Simulation summary

r2SCAN meta-GGA predicts that Cd substituting for Pd in PdNi7 (Fm-3m) (1 in 4) (remark: doubtful) has a net spin moment of the cell of 21.66 μB. r2SCAN meta-GGA predicts that a neutral Ge-on-Te antisite defect in Ba4GeI2Te (P2/m) (32-atom cell) has a net spin moment of the cell of 2 μB and a largest spin moment on one atom of 0.381 μB. TASK gives substitutional Te on the Ge site in LT-GePtTi (25% Te) a net spin moment of the cell of 2 μB and a largest spin moment on one atom of 0.571 μB. DFT-LDA predicts that Bi substituting for Pb in NaHgPbSb (F-43m) (25% Bi) (remark: doubtful: the moment doesn't fit the electron count, so bands are partly filled on this k-mesh) has a net spin moment of the cell of 0.683 μB and a largest spin moment on one atom of 0.027 μB. r²SCAN+rVV10 predicts that a neutral La-on-Ba antisite defect in Ba2LaO6Ru (R-3) (30-atom cell) (remark: not the ground state) has a net spin moment of the cell of 8 μB and a largest spin moment on one atom of 1.715 μB. r²SCAN+rVV10 gives substitutional Ti on the Ga site in wurtzite GaP (1 in 18) a net spin moment of the cell of 1 μB and a largest spin moment on one atom of 0.726 μB. DFT (PBEsol) gives substitutional N on the O site in BiIO2Ra (C2/c) (1 in 12) a net spin moment of the cell of 1 μB and a largest spin moment on one atom of 0.515 μB. DFT (PBEsol) gives substitutional Ca on the Na site (site 1 of 2) in InNa2O4Rh (P2/m) (1 in 8) (remark: doubtful) a net spin moment of the cell of 0.289 μB and a largest spin moment on one atom of 0.057 μB. DFT (PBEsol) predicts that substitutional Na on the Li site (site 1 of 2) in IrLi3O4 (P-1) (1 in 18) has a net spin moment of the cell of 0.000 μB and a largest spin moment on one atom of 0.809 μB. PBEsol+SOC gives a neutral Al-on-As antisite defect in Al3AsSb2 (P63mc) (48-atom cell) (remark: doubtful: the moment doesn't fit the electron count, so bands are partly filled on this k-mesh) a net spin moment of the cell of 1.532 μB, a largest spin moment on one atom of 0.104 μB and a largest orbital moment on one atom, in size of 0.002 μB. DFT (PBEsol) predicts that substitutional Ga on the Sn site in β-O4SnW (1 in 4) has a net spin moment of the cell of 0.999 μB and a largest spin moment on one atom of 0.428 μB. DFT (PBEsol) gives As substituting for O (next to 1 Te) in gamma-TeO2 (P212121) (1 in 16) a net spin moment of the cell of 1 μB and a largest spin moment on one atom of 0.442 μB. BLYP+D3 predicts that substitutional Ge on the P site (site 5 of 5) in Ba2BrP7 (P21/m) (1 in 28) (remark: doubtful: the moment doesn't fit the electron count, so bands are partly filled on this k-mesh) has a net spin moment of the cell of 0.785 μB and a largest spin moment on one atom of 0.370 μB. DFT (PBEsol) predicts that a neutral missing Na atom (site 1 of 2) in As2K3Na2Rb (P3m1) (32-atom cell) has a net spin moment of the cell of 1 μB and a largest spin moment on one atom of 0.123 μB. r²SCAN+rVV10 gives a neutral S vacancy (site 4 of 6) in Mo2SnS6 (P3m1) (36-atom cell) (remark: doubtful) a net spin moment of the cell of 0.125 μB and a largest spin moment on one atom of 0.043 μB. AM05 predicts that substitutional Ta on the Co site in L12 CoPt3 (1 in 8) (remark: doubtful) has a net spin moment of the cell of 19.7 μB. HSE06 hybrid DFT gives substitutional As on the S site (site 1 of 2) in Cd7S4Se3 (R3) (1 in 8) (remark: doubtful) a net spin moment of the cell of 0.960 μB and a largest spin moment on one atom of 0.188 μB. DFT (PBEsol) predicts that a neutral missing Ge atom in GeN2Sr (P21/c) (32-atom cell) has a net spin moment of the cell of 4 μB and a largest spin moment on one atom of 0.666 μB. DFT (PBEsol) gives a neutral Ni-on-Bi antisite defect in BiNiY (I-4m2) (under +2% of biaxial strain in the (001) plane, 24-atom cell) (remark: doubtful: the moment doesn't fit the electron count, so bands are partly filled on this k-mesh) a net spin moment of the cell of 0.834 μB and a largest spin moment on one atom of 0.429 μB. LAK gives substitutional As on the S site (next to 4 Bi) in Bi2S4Sr (Cmcm) (12.5% As) a net spin moment of the cell of 1 μB and a largest spin moment on one atom of 0.401 μB. rVV10 predicts that substitutional As on the Se site (site 1 of 3) in Cl2PdSe6 (P21/c) (1 in 24) has a net spin moment of the cell of 1 μB and a largest spin moment on one atom of 0.353 μB. DFT (PBEsol) predicts that substitutional B on the P site in chalcopyrite-type CuN2P (1 in 8) has a net spin moment of the cell of 2 μB and a largest spin moment on one atom of 0.217 μB. mBEEF gives a neutral missing Na atom in NaORb (P4/nmm) (24-atom cell) a net spin moment of the cell of 1 μB and a largest spin moment on one atom of 0.185 μB. r²SCAN+D3(BJ) predicts that a neutral missing H atom in Cl2HLa (R3m) (28-atom cell) has a net spin moment of the cell of 1 μB and a largest spin moment on one atom of 0.079 μB.